Computed values

Formula & Theory & Remark & Push-out rate per path for descending the step at 25 °C [s⁻¹] & Push-out rate per path for descending the step at 100 °C [s⁻¹] & Push-out rate per path for descending the step at 250 °C [s⁻¹] \\
\hline
one adsorbed Rh atom at a B-type step (triangular microfacet) of Rh(111) with an alternating Rh–Cu step edge & transition-state theory on PBEsol & the same calculation in r2SCAN+rVV10 missed its lab check on barriers; the adatom is metastable, as it's lower once it enters or rearranges the surface; the added element's arrangement is assumed; the prefactor is assumed, and may be tenfold off & 8.2e+09 & 2.5e+10 & 9.1e+10 \\